Calculated properties

formula & symmetry & functional & energy of formation [eV per atom] \\
\hline
Ca₅Bi₂O₂ & P4/mmm & mBEEF & -1.9 \\